Simulation summary

Compound, System, Method, Remark, C_Q (e²qQ/h) of ¹¹⁵In [MHz], ηQ
amorphous InGaZnO4 (cooled at 3 K/ps), "In atom (neighbours O at 2.07, 2.08, 2.14, 2.21, 2.38 and 2.38 Å; nearest metal Zn at 3.07 Å; 2.69 Å from the defect) at interstitial H (charge +1; as a hydroxyl; nearest metals Ga at 2.5 Å, Ga at 2.5 Å, In at 2.7 Å, In at 2.7 Å and In at 3.0 Å)", LAK on r²SCAN geometries, "such values missed their lab check, which had only other elements; a learned potential made the glass", 289, 0.28